Q: What does DFT-LDA give for Ba3Ca (P-6m2)?
A: The enthalpy of formation is 0.0 eV/atom.

Task: estimate the GGA-PBEsol result for trigonal RbZnSbCl6 (P312, no. 149).
Answer: enthalpy of formation -1.3 eV/atom

Task: estimate the TM result for Ta4Nb3 (P6/mmm).
Answer: enthalpy of formation 0.1 eV/atom

Q: What does PET-OMat-S (machine-learned potential) give for cubic Cs2NaRhCl6 (Fm-3m, no. 225)?
A: The enthalpy of formation is -1.6 eV/atom.

Q: What does GGA-PBEsol give for rhombohedral MoAg2 (R-3m, no. 166)?
A: The enthalpy of formation is 0.4 eV/atom.

Q: What does GGA-PBEsol give for cubic ZrCo3B (Pm-3m, no. 221)?
A: The enthalpy of formation is -0.5 eV/atom.

Q: What does DFT-LDA give for cubic Mn6InGaC2 (Fm-3m, no. 225) (remark: doubtful: it includes the strain energy of another functional's geometry)?
A: The enthalpy of formation is 0.2 eV/atom.

Q: What does MACE-MPA-0 (machine-learned potential) give for cubic V2MoRe (F-43m, no. 216)?
A: The enthalpy of formation is -0.2 eV/atom.

Task: estimate the SevenNet-0 (machine-learned potential) result for hexagonal WSi2 (P6222, no. 180).
Answer: enthalpy of formation -0.4 eV/atom
In experiments on WSi2 (MoSi2-type, C11b, I4/mmm), the formation enthalpy is -92 kJ/mol (298 K).

Q: What does SevenNet-0 (machine-learned potential) give for hexagonal YAgAl (P-62m, no. 189)?
A: The enthalpy of formation is -0.4 eV/atom.

Q: What does r2SCAN meta-GGA give for rhombohedral InGaTe2 (R-3m, no. 166)?
A: The enthalpy of formation is -0.3 eV/atom.

Q: What does MACE-MPA-0 (machine-learned potential) give for hexagonal MnSi2 (P6222, no. 180)?
A: The enthalpy of formation is -0.4 eV/atom.

Q: What does DFT-LDA give for triclinic Cu2ZnGeTe2Se2 (P1, no. 1) (remark: doubtful: it includes the strain energy of another functional's geometry)?
A: The enthalpy of formation is -0.2 eV/atom.

Q: What does r2SCAN meta-GGA give for rhombohedral HgZn2S3 (R3m, no. 160)?
A: The enthalpy of formation is -0.7 eV/atom.

Q: What does r2SCAN+rVV10 give for Nb2PtAl3 (P63/mmc)?
A: The enthalpy of formation is -0.8 eV/atom.

Q: What does optB86b-vdW give for YRu2GeSi (I4mm)?
A: The enthalpy of formation is -0.8 eV/atom.